Within PBEsol, vacancies created by randomly removing W atoms in Al₅W (space group No. 182) (c = 6.2/100 per lattice site, or 38% relative to W sites only) is found to have a root mean square deviation (RMSD) of atomic positions from the lattice sites of 0.06 Å and a largest principal strain against the perfect crystal at equal volume (in any cell, uncertain by up to 2 points) of 1.2 %.